Relaxed structures from a DFT study of P on As's site at the Ga core of the 30° Shockley partial in GaAs (F-43m)

They can include metastable forms and reference structures, such as a clean host or a free molecule. Learned potentials proposed many of the starting structures, and made any amorphous part.

The defect in the dipole's cell (As287Ga288P), relaxed in r2SCAN:
576
Lattice="21.4436 -19.6645 0.9696 20.3312 19.6645 -0.8532 0 0 16.0337" pbc="T T T"
As 12.495 9.409 -0.361
Ga 28.724 10.221 -0.286
As 17.197 6.133 -0.184
As 24.153 6.121 -0.152
Ga 19.518 6.941 -0.151
Ga 26.459 6.935 -0.204
As 19.49 9.394 -0.164
As 26.427 9.386 -0.209
Ga 14.83 10.217 -0.233
Ga 21.806 10.207 -0.158
As 14.856 12.678 -0.206
As 21.916 2.85 -0.072
Ga 17.263 3.682 -0.118
Ga 24.222 3.668 -0.098
As 21.806 12.661 -0.122
Ga 17.188 13.489 -0.132
Ga 24.116 13.477 -0.15
As 24.138 15.931 -0.075
Ga 22.027 0.398 0.045
As 17.251 15.944 -0.046
Ga 19.582 16.778 -0.019
As 12.97 -0.456 0.142
Ga 15.216 0.414 0.053
Ga 26.863 -2.858 0.237
Ga 12.988 -2.918 0.288
As 29.295 -6.935 0.401
As 31.642 -3.583 0.392
Ga 10.731 -6.306 0.471
Ga 31.623 -6.065 0.494
As 10.758 -3.896 0.477
As 8.393 -7.009 0.596
Ga 6.101 -2.901 0.721
Ga 33.992 -2.796 0.861
As 6.14 -0.427 0.86
Ga 3.901 0.443 0.967
As 41.223 -0.423 1.1
Ga 38.933 0.412 1.16
As 4.218 2.885 1.205
As 34.153 -0.349 1.275
Ga 6.58 3.688 1.268
As 6.636 6.145 1.369
Ga 34.425 3.728 1.514
As 34.515 6.175 1.537
Ga 8.981 6.932 1.557
Ga 11.329 10.256 1.617
As 11.428 2.81 1.683
P 32.19 3.003 1.686
As 13.69 6.132 1.721
Ga 29.911 6.996 1.67
As 29.892 9.435 1.695
As 9.583 -0.622 1.765
Ga 13.744 3.676 1.798
Ga 27.681 3.676 1.849
As 27.624 6.133 1.79
Ga 16.019 6.947 1.805
As 16.002 9.403 1.784
As 22.963 9.388 1.843
Ga 18.327 10.214 1.838
Ga 25.272 10.2 1.804
As 25.264 12.652 1.835
As 18.435 2.857 1.91
As 25.384 2.854 1.911
Ga 20.748 3.67 1.92
As 20.681 6.123 1.862
Ga 22.994 6.935 1.853
As 18.341 12.67 1.874
Ga 20.66 13.487 1.893
As 23.22 -0.421 2.047
As 30.06 -0.39 1.951
Ga 25.52 0.401 2.008
As 20.71 15.943 1.977
Ga 23.026 16.774 1.959
As 16.279 -0.415 2.114
Ga 11.766 0.397 2.075
Ga 18.577 0.408 2.069
As 18.726 -16.789 2.21
Ga 21.038 -15.957 2.176
As 21.043 -3.687 2.19
Ga 16.41 -2.868 2.217
Ga 23.356 -2.872 2.192
As 21.105 -13.502 2.252
Ga 16.489 -12.679 2.313
Ga 23.425 -12.684 2.262
As 16.498 -10.227 2.336
As 23.45 -10.227 2.29
Ga 18.807 -9.409 2.291
Ga 25.775 -9.412 2.333
As 18.788 -6.956 2.274
As 25.77 -6.954 2.306
Ga 21.1 -6.14 2.257
As 14.117 -3.704 2.308
As 28.06 -3.671 2.284
Ga 30.381 -2.807 2.319
Ga 14.156 -6.158 2.353
Ga 28.096 -6.129 2.377
Ga 9.557 -3.01 2.408
Ga 32.173 0.725 2.355
As 30.449 -10.256 2.484
Ga 11.877 -9.441 2.468
As 11.862 -6.998 2.497
As 32.794 -6.932 2.534
Ga 7.235 -6.202 2.616
As 7.252 -3.757 2.67
Ga 7.494 0.415 2.747
Ga 35.135 -6.145 2.755
As 35.189 -3.686 2.839
Ga 37.545 -2.888 2.936
As 2.832 -0.425 2.976
Ga 0.547 0.42 3.037
As 37.786 -0.435 3.145
Ga 35.502 0.368 3.241
As 7.795 2.828 3.26
As 35.598 2.857 3.455
Ga 10.17 3.588 3.609
Ga 31.112 3.831 3.643
As 10.164 6.073 3.594
Ga 33.378 6.99 3.559
As 12.495 9.408 3.649
As 31.055 6.249 3.67
Ga 12.493 6.933 3.699
Ga 28.738 10.221 3.72
As 14.928 2.855 3.846
As 28.857 2.863 3.832
As 17.191 6.126 3.826
Ga 26.467 6.946 3.799
As 19.491 9.394 3.844
As 26.433 9.398 3.798
Ga 14.827 10.223 3.776
As 14.846 12.686 3.804
As 21.92 2.853 3.934
Ga 17.255 3.672 3.895
Ga 24.223 3.67 3.909
As 24.161 6.124 3.854
Ga 19.514 6.938 3.859
Ga 21.809 10.209 3.851
As 21.818 12.666 3.885
Ga 17.179 13.49 3.881
Ga 24.131 13.486 3.858
As 24.182 15.946 3.93
Ga 22.063 0.402 4.042
Ga 28.915 0.384 3.973
As 17.233 15.945 3.973
Ga 19.561 16.776 3.995
As 19.768 -0.418 4.064
As 26.631 -0.421 4.055
Ga 15.058 0.411 4.087
As 22.181 -16.783 4.174
Ga 17.564 -15.964 4.226
Ga 24.51 -15.952 4.185
As 17.578 -3.69 4.218
As 24.533 -3.691 4.219
Ga 19.88 -2.869 4.185
As 12.733 -0.435 4.198
As 17.635 -13.506 4.3
As 24.583 -13.497 4.269
Ga 19.946 -12.685 4.264
Ga 26.915 -12.684 4.332
As 19.964 -10.228 4.292
Ga 22.281 -9.411 4.29
As 15.328 -6.964 4.341
As 22.266 -6.956 4.271
Ga 17.631 -6.142 4.28
Ga 24.587 -6.144 4.295
Ga 12.941 -2.884 4.3
Ga 26.851 -2.865 4.252
As 13.05 -10.24 4.439
As 26.95 -10.222 4.351
Ga 15.349 -9.413 4.352
As 29.299 -6.931 4.408
As 31.661 -3.582 4.397
Ga 29.285 -9.405 4.46
Ga 10.672 -6.142 4.488
Ga 31.63 -6.064 4.499
As 10.638 -3.662 4.501
As 8.385 -6.994 4.605
Ga 6.17 -2.903 4.723
As 6.416 -0.438 4.818
Ga 32.257 0.664 4.845
Ga 34.039 -2.843 4.853
Ga 4.089 0.416 4.939
As 41.15 -0.424 5.129
Ga 38.861 0.415 5.202
As 4.247 2.873 5.203
As 34.372 -0.43 5.269
Ga 6.595 3.678 5.261
As 6.646 6.139 5.366
Ga 34.51 3.754 5.487
As 34.534 6.194 5.544
As 32.227 2.984 5.627
Ga 8.986 6.931 5.558
Ga 11.328 10.258 5.625
As 11.385 2.787 5.715
As 13.678 6.115 5.734
Ga 29.908 6.994 5.704
As 29.893 9.434 5.712
Ga 13.724 3.651 5.816
Ga 27.683 3.683 5.822
As 27.62 6.137 5.797
Ga 16.01 6.937 5.814
As 15.998 9.396 5.79
Ga 18.326 10.208 5.845
Ga 25.271 10.195 5.814
As 30.248 -0.347 5.939
As 18.441 2.858 5.916
As 25.385 2.855 5.916
Ga 20.752 3.67 5.927
As 20.684 6.123 5.869
Ga 22.996 6.934 5.858
As 22.962 9.386 5.851
As 25.258 12.645 5.85
As 18.343 12.665 5.878
Ga 20.663 13.486 5.897
Ga 18.595 0.408 6.041
Ga 25.487 0.402 6.046
As 20.717 15.942 5.974
Ga 23.033 16.78 5.952
As 16.303 -0.421 6.06
As 23.196 -0.423 6.074
As 18.706 -16.786 6.217
Ga 21.024 -15.956 6.186
As 21.041 -3.687 6.205
Ga 16.412 -2.873 6.21
Ga 23.353 -2.873 6.204
As 21.099 -13.5 6.261
Ga 16.502 -12.666 6.32
Ga 23.419 -12.677 6.272
As 16.504 -10.216 6.349
As 23.45 -10.221 6.298
Ga 18.812 -9.404 6.303
Ga 25.776 -9.406 6.343
As 18.788 -6.952 6.288
As 25.777 -6.947 6.314
Ga 14.162 -6.162 6.346
Ga 21.1 -6.139 6.27
As 14.12 -3.709 6.285
As 28.078 -3.657 6.287
Ga 30.404 -2.78 6.316
Ga 11.626 0.385 6.272
Ga 11.877 -9.445 6.442
As 11.865 -7.004 6.437
Ga 28.106 -6.119 6.384
As 30.451 -10.257 6.49
As 32.79 -6.931 6.545
Ga 7.229 -6.216 6.635
Ga 9.524 -3.009 6.626
As 7.226 -3.775 6.716
Ga 35.13 -6.145 6.776
As 35.175 -3.687 6.877
As 2.87 -0.417 6.915
Ga 7.35 0.435 6.948
Ga 37.525 -2.877 6.957
Ga 0.579 0.421 6.992
As 37.702 -0.418 7.201
As 9.516 -0.615 7.256
Ga 35.405 0.444 7.331
As 7.757 2.854 7.289
As 35.597 2.901 7.483
Ga 10.148 3.605 7.632
As 10.154 6.084 7.606
Ga 33.374 6.994 7.568
Ga 31.088 3.731 7.674
As 31.072 6.181 7.678
Ga 12.489 6.936 7.708
As 12.494 9.409 7.656
Ga 28.726 10.218 7.729
As 28.818 2.884 7.838
As 17.197 6.134 7.833
Ga 26.461 6.934 7.811
As 26.428 9.385 7.808
Ga 14.83 10.217 7.783
As 14.856 12.677 7.81
Ga 29.006 0.44 7.908
As 14.95 2.853 7.852
As 21.919 2.851 7.944
Ga 17.264 3.683 7.899
Ga 24.225 3.668 7.917
As 24.154 6.121 7.864
Ga 19.519 6.941 7.866
As 19.49 9.395 7.853
Ga 21.807 10.206 7.86
As 21.806 12.661 7.895
Ga 17.188 13.488 7.884
Ga 24.116 13.476 7.867
As 24.137 15.931 7.942
As 26.705 -0.41 8.031
As 17.251 15.944 7.97
Ga 19.582 16.778 7.997
As 19.726 -0.416 8.081
Ga 15.216 0.414 8.07
Ga 22.028 0.399 8.061
As 22.187 -16.783 8.171
Ga 17.575 -15.959 8.248
Ga 24.517 -15.955 8.182
As 17.562 -3.685 8.228
As 24.543 -3.684 8.225
Ga 19.867 -2.867 8.195
As 12.97 -0.456 8.159
As 17.637 -13.501 8.311
As 24.586 -13.5 8.268
Ga 19.948 -12.682 8.276
Ga 26.92 -12.695 8.334
As 19.969 -10.226 8.302
Ga 22.284 -9.408 8.3
As 22.272 -6.954 8.279
Ga 17.62 -6.139 8.29
Ga 24.593 -6.139 8.302
Ga 12.988 -2.918 8.305
Ga 26.863 -2.858 8.252
As 13.029 -10.221 8.447
As 26.951 -10.23 8.357
Ga 15.338 -9.411 8.361
As 15.313 -6.959 8.353
As 29.295 -6.936 8.417
As 31.643 -3.584 8.409
Ga 29.283 -9.41 8.467
Ga 10.731 -6.307 8.488
Ga 31.623 -6.066 8.511
As 10.758 -3.897 8.494
As 8.394 -7.012 8.613
Ga 6.101 -2.902 8.738
Ga 33.999 -2.806 8.877
As 6.139 -0.427 8.877
Ga 3.901 0.443 8.984
As 41.222 -0.423 9.116
Ga 38.932 0.412 9.176
As 4.216 2.885 9.221
As 34.161 -0.365 9.295
Ga 6.579 3.687 9.284
As 6.635 6.145 9.386
Ga 34.488 3.747 9.525
As 34.527 6.189 9.554
Ga 8.981 6.931 9.574
Ga 11.328 10.256 9.634
As 11.428 2.81 9.7
As 32.189 2.996 9.696
As 13.69 6.132 9.738
Ga 29.911 6.993 9.691
As 29.893 9.432 9.712
As 9.583 -0.622 9.782
Ga 13.744 3.676 9.815
As 27.624 6.132 9.807
Ga 16.018 6.947 9.822
As 16.001 9.403 9.802
Ga 25.273 10.199 9.821
As 18.437 2.858 9.927
As 25.386 2.854 9.927
Ga 20.752 3.67 9.937
Ga 27.683 3.676 9.867
As 20.683 6.123 9.879
Ga 22.996 6.934 9.87
As 22.963 9.388 9.86
Ga 18.327 10.214 9.855
As 18.34 12.67 9.891
As 25.264 12.651 9.852
Ga 20.66 13.487 9.91
As 30.045 -0.409 9.97
Ga 25.523 0.401 10.024
As 20.709 15.943 9.994
Ga 23.025 16.774 9.975
As 16.279 -0.415 10.131
As 23.222 -0.42 10.064
Ga 11.766 0.396 10.093
Ga 18.578 0.409 10.086
As 18.727 -16.789 10.226
Ga 21.038 -15.958 10.193
As 21.044 -3.685 10.207
Ga 16.41 -2.868 10.234
Ga 23.357 -2.871 10.208
As 21.104 -13.503 10.269
Ga 16.498 -12.669 10.33
Ga 23.424 -12.684 10.279
As 23.449 -10.228 10.306
Ga 18.811 -9.405 10.308
Ga 25.774 -9.414 10.349
As 18.79 -6.953 10.291
As 25.768 -6.957 10.323
Ga 21.102 -6.138 10.274
As 14.118 -3.704 10.324
As 28.053 -3.679 10.3
Ga 30.374 -2.821 10.336
As 16.502 -10.219 10.353
Ga 14.157 -6.158 10.37
Ga 28.093 -6.135 10.394
Ga 9.557 -3.011 10.425
Ga 32.17 0.656 10.397
As 30.449 -10.257 10.5
Ga 11.878 -9.442 10.485
As 11.863 -6.999 10.514
As 32.793 -6.933 10.551
Ga 7.236 -6.205 10.633
As 7.252 -3.76 10.687
Ga 35.135 -6.149 10.773
Ga 7.494 0.414 10.764
As 35.19 -3.692 10.859
Ga 37.546 -2.89 10.953
As 2.831 -0.425 10.993
Ga 0.547 0.42 11.053
As 37.789 -0.436 11.163
Ga 35.506 0.366 11.26
As 7.795 2.828 11.277
As 35.614 2.855 11.48
Ga 10.169 3.588 11.626
As 10.163 6.073 11.611
Ga 33.38 6.987 11.58
Ga 31.085 3.842 11.721
As 31.052 6.257 11.699
Ga 12.493 6.933 11.716
As 12.494 9.407 11.666
Ga 28.74 10.217 11.739
As 17.191 6.126 11.843
Ga 26.468 6.945 11.818
As 26.434 9.396 11.816
Ga 14.827 10.222 11.794
As 14.846 12.685 11.823
As 14.929 2.855 11.862
As 28.844 2.858 11.86
Ga 17.256 3.672 11.911
Ga 24.229 3.669 11.929
As 24.162 6.123 11.872
Ga 19.514 6.938 11.875
As 19.491 9.393 11.861
Ga 21.809 10.209 11.868
As 21.818 12.666 11.901
Ga 17.179 13.489 11.899
Ga 24.131 13.486 11.874
As 24.182 15.945 11.947
Ga 28.914 0.377 11.995
As 21.924 2.853 11.952
As 17.233 15.945 11.991
Ga 19.561 16.775 12.012
As 19.769 -0.417 12.081
As 26.629 -0.424 12.073
Ga 15.058 0.41 12.104
Ga 22.064 0.402 12.059
As 22.179 -16.783 12.192
Ga 17.575 -15.964 12.25
Ga 24.509 -15.953 12.203
As 17.579 -3.69 12.235
As 24.531 -3.693 12.236
Ga 19.88 -2.869 12.202
As 12.733 -0.435 12.215
As 17.638 -13.505 12.317
As 24.582 -13.498 12.286
Ga 19.948 -12.684 12.282
Ga 26.914 -12.685 12.349
As 19.965 -10.227 12.31
Ga 22.281 -9.411 12.307
As 22.266 -6.956 12.288
Ga 17.632 -6.142 12.297
Ga 24.586 -6.145 12.312
Ga 12.941 -2.885 12.317
Ga 26.849 -2.867 12.269
As 26.95 -10.223 12.368
Ga 15.35 -9.413 12.369
As 15.328 -6.964 12.358
As 29.298 -6.933 12.425
As 31.66 -3.583 12.415
As 13.05 -10.242 12.456
Ga 29.284 -9.406 12.477
Ga 10.672 -6.144 12.505
Ga 31.629 -6.065 12.517
As 10.638 -3.663 12.518
As 8.386 -6.998 12.623
Ga 6.17 -2.903 12.739
As 6.416 -0.439 12.835
Ga 34.04 -2.845 12.87
Ga 32.257 0.652 12.881
Ga 4.089 0.416 12.955
As 41.151 -0.424 13.146
Ga 38.863 0.415 13.22
As 4.247 2.873 13.22
As 34.38 -0.433 13.291
Ga 6.595 3.678 13.278
As 6.646 6.139 13.383
Ga 34.507 3.749 13.505
As 34.533 6.191 13.564
Ga 8.986 6.931 13.575
Ga 11.328 10.258 13.642
As 11.385 2.787 13.731
As 32.226 2.971 13.679
Ga 29.908 6.992 13.734
As 29.893 9.432 13.736
Ga 13.724 3.651 13.832
As 13.678 6.115 13.751
As 27.619 6.136 13.818
Ga 16.01 6.937 13.83
As 15.998 9.396 13.807
Ga 25.271 10.195 13.831
As 18.441 2.857 13.933
As 25.387 2.855 13.941
Ga 20.753 3.67 13.944
Ga 27.686 3.682 13.852
As 20.684 6.122 13.885
Ga 22.996 6.933 13.875
As 22.962 9.386 13.867
Ga 18.326 10.208 13.862
As 25.258 12.645 13.867
As 18.343 12.664 13.895
Ga 20.663 13.486 13.913
As 30.243 -0.352 13.964
As 20.717 15.942 13.991
Ga 23.033 16.78 13.968
As 16.304 -0.421 14.077
As 23.195 -0.423 14.092
Ga 18.596 0.408 14.058
Ga 25.485 0.401 14.064
As 18.706 -16.786 14.245
Ga 21.025 -15.956 14.208
As 21.041 -3.687 14.222
Ga 16.412 -2.873 14.227
Ga 23.352 -2.873 14.221
As 21.099 -13.501 14.279
Ga 16.502 -12.668 14.336
Ga 23.419 -12.677 14.289
As 23.449 -10.221 14.315
Ga 18.811 -9.405 14.32
As 18.788 -6.953 14.305
As 25.776 -6.948 14.331
Ga 21.099 -6.14 14.287
As 14.12 -3.71 14.302
As 28.075 -3.66 14.305
Ga 30.401 -2.784 14.333
Ga 11.626 0.385 14.289
As 16.503 -10.218 14.366
Ga 25.776 -9.407 14.36
Ga 14.162 -6.163 14.364
Ga 28.104 -6.121 14.401
As 30.451 -10.257 14.507
Ga 11.877 -9.446 14.46
As 11.865 -7.005 14.455
As 32.79 -6.931 14.563
Ga 9.524 -3.009 14.643
Ga 7.229 -6.216 14.651
As 7.226 -3.775 14.733
Ga 35.129 -6.143 14.795
As 35.173 -3.684 14.898
As 2.87 -0.417 14.932
Ga 37.525 -2.877 14.975
Ga 0.58 0.421 15.009
Ga 7.35 0.435 14.965
As 37.705 -0.417 15.219
As 9.516 -0.615 15.272
Ga 35.41 0.446 15.349
As 7.757 2.854 15.305
As 35.58 2.903 15.511
Ga 10.148 3.605 15.648
As 10.155 6.084 15.622
Ga 33.37 6.993 15.587
As 31.075 6.165 15.703
Ga 12.489 6.936 15.725
Ga 31.118 3.705 15.755
Ga 29 0.438 15.93
As 14.949 2.853 15.869
As 28.831 2.883 15.867
As 26.701 -0.411 16.05
As 19.725 -0.416 16.099
As 22.19 -16.784 16.19
Ga 24.519 -15.955 16.2
As 17.561 -3.686 16.246
As 24.543 -3.684 16.243
Ga 19.866 -2.868 16.212
Ga 17.564 -15.959 16.272
As 17.635 -13.502 16.329
As 24.586 -13.5 16.286
Ga 19.946 -12.683 16.293
As 19.967 -10.227 16.319
Ga 22.284 -9.409 16.317
As 22.272 -6.954 16.296
Ga 17.619 -6.14 16.307
Ga 24.593 -6.139 16.319
Ga 26.921 -12.694 16.351
As 26.951 -10.23 16.374
Ga 15.337 -9.413 16.379
As 15.312 -6.961 16.37
As 13.028 -10.222 16.465
Ga 29.284 -9.409 16.484
